Computed values

formula & space group & method & density of states within about 0.2 eV of the Fermi level [states/eV per atom] & largest spin moment on one atom [μB] \\
\hline
hexagonal Ti$_{2}$Mg & #194 & LDA & 1.930 & 0.000 \\